Relaxed structures from a DFT study of the gas-phase ligand exchange TiH3F + SiH4 → TiH4 + SiH3F

They can include metastable forms and fragments. Learned potentials proposed many of the starting structures.

The products' complex (1 F, 7 H, 1 Si and 1 Ti atoms, singlet), relaxed in ωB97X-D3(BJ):
10
pbc="F F F"
Ti 0.262 -0.736 0.901
F -0.521 0.391 -2.502
H 0.445 0.051 2.377
H 1.719 -1.509 0.503
H 0.015 1.003 0.736
Si -0.276 0.771 -0.952
H 1.036 -0.037 -0.742
H -1.194 -0.314 -0.32
H -0.472 2.23 -1.022
H -1.013 -1.848 1.021
